First-principles data

At the HSE06 hybrid DFT level, Pb at the Ga position (Pb_Ga) in Ga2Si2O7 in C2/m (1 in 8) shows a calculated largest energy gap near the Fermi level of 2.843 eV, a calculated E_LUMO − E_HOMO of 1.127 eV, a total magnetization of the cell of 1 μB and a maximum spin magnetic moment on a single atom of 0.227 μB.
At the HSE06 hybrid DFT level, ZnTiO3 in Cmc2_1 shows an a-axis lattice constant of 3.014 angstrom, a b-axis lattice constant of 13.73 angstrom, a c-axis length of 5.093 angstrom, a ρ_calc of 5.082 g cm⁻³, a mean NN distance of 1.887 angstrom and a shortest interatomic distance of 1.831 angstrom. As measured, ZnTiO3 (R-3) has a density of 5.16 g/cm³.
According to HISS, a (001) surface slab of FeRh2Al8 (about 11 Å thick (on the ordered crystal's own axes), with In for the outermost Al) has an average DOS within approximately ±0.2 eV of the Fermi level of 0.178 states/eV per atom.
At the r2SCAN meta-GGA level, HfTi2NbN4 in P4mm shows an average DOS within approximately ±0.4 eV of the Fermi level of 0.393 states/eV per atom.